Calculated properties

According to rVV10, a neutral S vacancy (site 3 of 3) in Mo3ReS6Te2 (Pmm2) (24-atom cell, from the pure elements) has a formation energy of 3.17 eV. According to HSE06+D3(BJ), a neutral Se vacancy (site 3 of 4) in TiPt3Se8 (P-3m1) (36-atom cell, from the pure elements) (remark: doubtful: it includes the strain energy of another functional's geometry) has a formation energy of 2.91 eV. At the LDA level, a neutral S vacancy (next to 6 Pb) in Pb4SnS4Se (C2/m) (30-atom cell, from the pure elements) (remark: doubtful: it includes the strain energy of another functional's geometry) shows a formation energy of 2.94 eV. At the LDA level, a neutral Ni-on-P antisite defect (10-fold site) in Ni12P5 (P-1) (34-atom cell, P-rich) (remark: doubtful: it includes the strain energy of another functional's geometry) shows a formation energy of 3.43 eV. According to SG4, a neutral Hf vacancy (next to 12 Al and 4 Hf) in Hf3NbAl8 (R3m) (48-atom cell, from the pure elements) (remark: doubtful: it includes the strain energy of another functional's geometry) has a formation energy of 3.18 eV. According to PBEsol, a neutral Cu vacancy in RhPtCu2 (P4/mmm) (32-atom cell, from the pure elements) has a formation energy of 1.65 eV. At the MS-PBEl level, a neutral Zn-on-Mg antisite (site 1 of 2) in Mg2CdZn5O8 (P3m1) (48-atom cell, from the pure elements) (remark: doubtful: it includes the strain energy of another functional's geometry) shows a formation energy of 2.55 eV. According to BEEF-vdW, a neutral Si vacancy (site 5 of 6) in SnSi3C2Ge2 (Pm) (32-atom cell, from the pure elements) (remark: doubtful: it includes the strain energy of another functional's geometry) has a formation energy of 2.09 eV. According to PBEsol, a neutral Ni vacancy (site 1 of 4) in RhNi4CuAl6 (Amm2) (24-atom cell, from the pure elements) has a formation energy of 1.34 eV. According to r²SCAN, a neutral Cu vacancy in YCuSi (P4/nmm) (24-atom cell, from the pure elements) has a formation energy of 0.97 eV. According to HSE06, a neutral Ru vacancy (next to 4 Nb and 8 Ru) in TiNbRu6 (P4/mmm) (32-atom cell, from the pure elements) (remark: doubtful: it includes the strain energy of another functional's geometry) has a formation energy of 2.31 eV. At the LDA level, a neutral Fe vacancy in RbFeSe2 (C2/c) (32-atom cell, from the pure elements) (remark: doubtful: it includes the strain energy of another functional's geometry) shows a formation energy of 2.45 eV.